Task: estimate the r2SCAN molecular dynamics result for one impact of a neutral 15 eV He atom on clean (100)-oriented tungsten surface (normally incident, aimed 0.55 Å from a top-layer W atom and 1.49 Å from one 1.5 Å deep, substrate temperature 0 K, depths relative to the highest substrate atom, negative above it) (remark: one trajectory, not a mean).
Answer: slab KE at t = 0.5 fs 0.00 eV, slab KE at t = 2.9 fs 0.00 eV, slab KE at t = 5.3 fs 0.00 eV, slab KE at t = 7.8 fs 0.00 eV, slab KE at t = 11 fs 0.26 eV and slab KE at t = 11.5 fs 0.39 eV